First-principles data

## Br adatom on free-standing monolayer 2H-WS2
rev-vdW-DF2 results
remark: such values missed their lab check
(0/+1) donor level above the valence band: -0.14 eV
(0/+1) donor level below the conduction band: 2.00 eV
(+1/0) transition level referenced to vacuum: -6.07 eV
(-1/0) acceptor level above the valence band: 1.06 eV
(-1/0) acceptor level below the conduction band: 0.81 eV
(0/-1) transition level referenced to vacuum: -4.87 eV